| crystal | space group | system | theory | density of states N(E) averaged over approximately EF ± 0.2 eV [states/eV per atom] |
|---|---|---|---|---|
| ZnAu2Al | No. 194 | on the lattice of MgAu2Al | HISS+SOC | 0.174 |